DFT results

Compound	Case	Functional	Remark	Out-of-plane electric field in the film (negative if it opposes the polarization) [MV/cm]
shorted capacitor of wurtzite Al0.67Sc0.33N (0001) on Al(111) and under Ru(0001)	8 cation planes thick, ordered alloy with zigzag chains of the rarer cation, fcc Al and hcp Ru strained to fit the film, abrupt single-domain model, polarized toward the top interface	TASK on r2SCAN+rVV10 geometries	not checked against measurements; an electrode reconstructed	4.6
short-circuited Pt/o-Hf0.5Zr0.5O2/Pt heterostructure (polar Pca2_1 phase, all layers (111)-oriented)	6 cation planes thick, ordered alloy, fcc Pt strained to fit the film, abrupt single-domain model, polarization counted from cubic fluorite, with W in place of all the outermost cations and 1 O added for each outermost cation at its top interface, polarized toward the top interface	PBEsol on r2SCAN+rVV10 geometries	not checked against measurements; an electrode reconstructed; the film became distorted at an interface	-2.7
MFM capacitor at V = 0 (film: Pca21 Hf0.5Zr0.5O2 (001), both electrodes: W (110))	thickness 8 cation planes, ordered alloy, bcc W at the film's in-plane lattice, abrupt single-domain model, polarization from the cubic fluorite reference, at the top interface outermost cations entirely Nb plus 1/2 O per outermost cation, P pointing down, away from the top interface	LDA on r2SCAN+rVV10 geometries	not checked against measurements	1.3
short-circuited TiN(111)/Al0.67Sc0.33N(0001)/TiN(111) capacitor with a wurtzite film and Ti-terminated electrodes	8 cation planes thick, ordered alloy with zigzag chains of the rarer cation, rock-salt TiN strained to fit the film, abrupt single-domain model, with 1/3 N removed and 1/3 O added for each outermost cation at its top interface, polarized toward the top interface	r2SCAN+rVV10	not checked against measurements; the electrode is strained by up to 5.6%	0.9
ferroelectric Pca2_1 Hf0.5Zr0.5O2(001) film sandwiched between Ti-terminated TiN(111) electrodes under short-circuit conditions	monodomain ordered-alloy film 8 cation layers thick, rock-salt TiN strained into registry with it, atomically sharp interfaces, cubic fluorite taken as zero polarization, N added to the top interface at 1/2 per outermost cation, P_up state (toward the top electrode)	PBEsol on r2SCAN+rVV10 geometries	not checked against measurements; a band edge is near the Fermi level in r2SCAN+rVV10, so carriers may spill into the film	-2.6
wurtzite-phase Al0.75Y0.25N(0001) layer between two nickel (111) contacts held at the same potential	8-cation-layer monodomain film, zigzag-chain ordering of the minority cation, abrupt interfaces, face-centered cubic nickel strained to match	PBEsol on r2SCAN+rVV10 geometries	not checked against measurements	2.1
a shorted capacitor of wurtzite AlN (0001) between Pt(111) electrodes	8 cation planes thick, fcc Pt strained to fit the film, abrupt single-domain model, with 1 N removed and 1 O added for each outermost cation at its top interface, polarized away from the top interface	RPBE on r2SCAN+rVV10 geometries	not checked against measurements; an electrode reconstructed	3.5
wurtzite-phase Al0.67Sc0.33N(0001) layer between two molybdenum (110) contacts held at the same potential	8 cation planes thick, ordered alloy with zigzag chains of the rarer cation, bcc Mo strained to fit the film, abrupt single-domain model, with W in place of the metal of the electrode's first plane at its top interface, polarized away from the top interface	TASK on r2SCAN+rVV10 geometries	not checked against measurements	2.5
ferroelectric orthorhombic (Pca2_1) Hf0.5Zr0.5O2 (001) film sandwiched between short-circuited NiO2-terminated LaNiO3(001) electrodes	8 cation planes thick, ordered alloy, cubic perovskite LaNiO3 strained to fit the film, abrupt single-domain model, polarization counted from cubic fluorite	PBEsol on r2SCAN+rVV10 geometries	not checked against measurements; the electrode is strained by up to 6.2%; an electrode reconstructed; a band edge is near the Fermi level in r2SCAN+rVV10, so carriers may spill into the film	-0.1
shorted capacitor of wurtzite Al0.67Sc0.33N (0001) on Pt(111) and under Nb-ended NbN(111)	8 cation planes thick, ordered alloy with zigzag chains of the rarer cation, fcc Pt and rock-salt NbN strained to fit the film, abrupt single-domain model, polarized away from the top interface	RPBE on r2SCAN+rVV10 geometries	not checked against measurements; the top electrode is strained by up to 5.0%	5.2
wurtzite-phase Zn0.67Mg0.33O(0001) layer between two molybdenum (110) contacts held at the same potential	8 cation planes thick, ordered alloy with zigzag chains of the minority cation, bcc Mo strained to the film, single domain	PBEsol on r2SCAN+rVV10 geometries	not checked against measurements; the electrode is strained by up to 5.3%; an interface reacted; carriers spilled into the film in r2SCAN+rVV10, so barriers and fields reflect a pinned band edge, not the interface	2.8
MFM capacitor at V = 0 (film: Pca21 HfO2 (001), both electrodes: W (110))	8 cation planes thick, bcc W strained to fit the film, abrupt single-domain model, polarization counted from cubic fluorite, with 1/2 O removed for each outermost cation at its top interface, polarized away from the top interface	TASK on r2SCAN+rVV10 geometries	not checked against measurements	3.4
a shorted capacitor of wurtzite ZnO (0001) between CoAl(110) electrodes	8 cation planes thick, CsCl-type CoAl strained to fit the film, single domain	PBEsol on r2SCAN+rVV10 geometries	not checked against measurements; an interface reacted; carriers spilled into the film in r2SCAN+rVV10, so barriers and fields reflect a pinned band edge, not the interface	5.4
RhAl(001)/KNbO3(001)/RhAl(001) capacitor (P4mm film, Rh-terminated electrodes) under short-circuit boundary conditions	16 cation planes thick, ending in NbO2 below and KO above, CsCl-type RhAl strained to fit the film, abrupt single-domain model, polarized toward the top interface, reached by spontaneous reversal from the opposite polarity	PBEsol on r2SCAN+rVV10 geometries	not checked against measurements; the electrode is strained by up to 5.6%; sensitive to the k-mesh; carriers spilled into the film in r2SCAN+rVV10, so barriers and fields reflect a pinned band edge, not the interface	-0.5
MFM capacitor at V = 0 (film: Pca21 Hf0.5Zr0.5O2 (001), both electrodes: Mo (110))	8 cation planes thick, ordered alloy, bcc Mo strained to fit the film, abrupt single-domain model, polarization counted from cubic fluorite, with 1 O added for each outermost cation at its top interface, polarized away from the top interface	TASK on r2SCAN+rVV10 geometries	not checked against measurements	-3.0
ferroelectric Pca2_1 Hf0.5Zr0.5O2(001) film sandwiched between Mo-terminated MoN(0001) electrodes under short-circuit conditions	thickness = 8 cation planes, ordered alloy configuration, misfit strain applied to the NiAs-type MoN electrodes, abrupt interfaces and a single domain assumed, polarization w.r.t. nonpolar cubic fluorite	PBEsol in Quantum ESPRESSO on r2SCAN+rVV10 geometries	not checked against measurements; the electrode is strained by up to 8.1%	5.2
MFM capacitor at V = 0 (film: Pca21 HfO2 (111), both electrodes: Ru (0001))	6 cation planes thick, hcp Ru strained to fit the film, abrupt single-domain model, polarization counted from cubic fluorite, with 1/2 O added for each outermost cation at its top interface, polarized away from the top interface	TASK on r2SCAN+rVV10 geometries	not checked against measurements	-2.7
wurtzite-phase ZnO(0001) layer between two tantalum (110) contacts held at the same potential	thickness 8 cation planes, bcc Ta lattice-matched to the film, single-domain	r2SCAN+rVV10	not checked against measurements; an electrode reconstructed; an interface reacted; a band edge is near the Fermi level in r2SCAN+rVV10, so carriers may spill into the film	3.5
short-circuited capacitor of tetragonal P4mm PbZr0.5Ti0.5O3(001) with O-terminated RuO2(101) electrodes	11 cation planes thick, ending in (Zr,Ti)O2, ordered alloy, rutile RuO2 strained to fit the film, abrupt single-domain model	TASK on r2SCAN+rVV10 geometries	not checked against measurements; the electrode is strained by up to 5.5%; an electrode reconstructed; sensitive to spin	-6.6
a shorted capacitor of polar (Pca21) HfO2 (001) between Ta(110) electrodes	8 cation planes thick, bcc Ta strained to fit the film, abrupt single-domain model, polarization counted from cubic fluorite	PBEsol on r2SCAN+rVV10 geometries	not checked against measurements	3.8
a shorted capacitor of wurtzite Al0.67Sc0.33N (0001) between W(110) electrodes	8 cation planes thick, ordered alloy with zigzag chains of the rarer cation, bcc W strained to fit the film, abrupt single-domain model, with 2/3 N added for each outermost cation at its top interface, polarized toward the top interface	RPBE on r2SCAN+rVV10 geometries	not checked against measurements	5.8
MFM capacitor at V = 0 (film: Pca21 Hf0.5Zr0.5O2 (001), both electrodes: Zr (0001))	8-cation-layer ordered-alloy film, hcp Zr coherently strained to it, single domain, atomically abrupt interfaces, cubic fluorite as the polarization reference	TASK on r2SCAN+rVV10 geometries	not checked against measurements; the electrode is strained by up to 6.6%; an electrode reconstructed	3.2
a shorted capacitor of wurtzite Ga0.67Sc0.33N (0001) between Mo(110) electrodes	8 cation planes thick, ordered alloy with zigzag chains of the rarer cation, bcc Mo strained to fit the film, single domain	RPBE on r2SCAN+rVV10 geometries	not checked against measurements; the electrode is strained by up to 5.2%; an interface reacted	0.6
shorted capacitor of wurtzite Al0.67Sc0.33N (0001) on Ti-ended TiN(111) and under W(110)	8 cation planes thick, ordered alloy with zigzag chains of the rarer cation, rock-salt TiN and bcc W strained to fit the film, abrupt single-domain model, polarized away from the top interface	RPBE on r2SCAN+rVV10 geometries	not checked against measurements; the bottom electrode is strained by up to 5.6%	4.2